compound & space group & system & theory & remark & result \\
\hline
rutile SnO$_2$ & - & Rh-for-Sn substitution & r2SCAN with HSE06 band edges & - & E$_{ZPL}$ (electron capture, initial charge +1) 1.43 eV; E$_{rel}$ (e⁻ capture at q = +1) 0.55 eV; average phonon energy ⟨ħω⟩ for electron trapping at a defect of charge +1 76 meV; lower limit of the Huang-Rhys parameter for electron capture at q = +1 7.2; classical ΔE$_b$ for nonradiative electron capture at charge +1 0.36 eV; emission linewidth at 300 K for electron capture by the +1 charge state 0.50 eV \\
tetragonal PbTiO3 & P4mm & Cr on Ti's site & r2SCAN with HSE06 band edges & this method missed its lab check on levels & E$_{ZPL}$ (electron capture, initial charge 0) 1.73 eV; E$_{rel}$ (e⁻ capture at q = 0) 1.02 eV; average phonon energy ⟨ħω⟩ for electron trapping at a defect of charge 0 73 meV; classical ΔE$_b$ for nonradiative electron capture at charge 0 0.12 eV; emission linewidth at 300 K for electron capture by the 0 charge state 0.68 eV \\
monoclinic HfO$_2$ & - & N-for-O substitution, on the 4e site with 3 Hf + 1 O neighbours at a mean 2.19 Å & DD-RSH-CAM & this method missed its lab check on levels & E$_{ZPL}$ (electron capture, initial charge 0) 3.82 eV; E$_{rel}$ (e⁻ capture at q = 0) 1.24 eV; average phonon energy ⟨ħω⟩ for electron trapping at a defect of charge 0 51 meV; lower limit of the Huang-Rhys parameter for electron capture at q = 0 24.2; classical ΔE$_b$ for nonradiative electron capture at charge 0 1.33 eV; peak emission energy E$_{em}$ for electron capture at charge 0 (if radiative) 2.58 eV \\
LiNbO3-type LiTaO$_3$ & - & Ru-for-Ta substitution & DD-RSH-CAM & - & no-phonon line energy for hole trapping by the defect in charge state -1 3.39 eV; Franck–Condon shift for hole capture at charge -1 0.94 eV; mean phonon energy ħω for hole capture at q = -1 91 meV; lower bound on the Huang–Rhys factor S for hole capture in charge state -1 10.3; ΔE$_b$ (classical, nonradiative hole capture, q = -1) 1.61 eV; PL peak position for radiative hole capture by the -1 charge state 2.46 eV \\